PbNp2O8 [C2/m] by r²SCAN -> mh* (6° from c*) 1.3 m0, hole eff. mass (6° from a) 2.5 m0, b-axis hole mass mh,b 3.1 m0
orthorhombic CaU2O6 (calcium uranium oxide) [Immm, orthorhombic] by r2SCAN+U -> effective hole mass parallel to a 3.6 m0, b-axis hole mass mh,b 32 m0, effective hole mass along the crystallographic c axis 42 m0
monoclinic C13H20O5 [P2_1, monoclinic] by r2SCAN+rVV10 -> hole eff. mass (5° from a) 13 m0, b-axis hole mass mh,b 33 m0
monoclinic Tl3La2USe6 (thallium lanthanum uranium selenide) [C2/m, monoclinic] by r2SCAN+rVV10 -> b-axis hole mass mh,b 14 m0, hole eff. mass (8° from a) 15 m0, mh* (8° from c*) 34 m0